First-principles data

Crystal & Case & Theory & Binding energy Eb for EF at the VBM (energy released on pairing) [eV] & Binding energy Eb for EF at midgap (energy released on pairing) [eV] & Binding energy Eb for EF at the CBM (energy released on pairing) [eV] & Binding energy Eb for neutral pair from neutral constituents (energy released on pairing) [eV] \\
\hline
zincblende Si0.5Ge0.5 & complex of a B-on-Ge substitution and an interstitial O atom (B_Ge–O_i), modeled as an ordered alloy & HSE06 & 0.81 & 0.81 & 0.81 & 0.81 \\